DFT results

At the HSE06 (partly with r2SCAN force constants) + T-matrix and Boltzmann transport level, a chlorine substitutional on carbon (Cl_C) in 3C-CSi (charge +3, no free-carrier scattering, 1e20 defects/cm³) (remark: the same calculation in r2SCAN missed its lab check on dopants that give free carriers; the defect's scattering is probably a little low; from a small supercell, whose images affect the defect strongly) shows a mean phonon-defect scattering rate from the force-constant change alone (2 THz) of 0.12 ns⁻¹, a mean phonon-defect scattering rate from the force-constant change alone (3 THz) of 0.68 ns⁻¹, a mean phonon-defect scattering rate from the force-constant change alone (4 THz) of 2.7 ns⁻¹, a mean phonon-defect scattering rate from the force-constant change alone (6 THz) of 32 ns⁻¹, a mean phonon-defect scattering rate from the force-constant change alone (8 THz) of 160 ns⁻¹ and a mean phonon-defect scattering rate from the force-constant change alone (12 THz) of 91 ns⁻¹.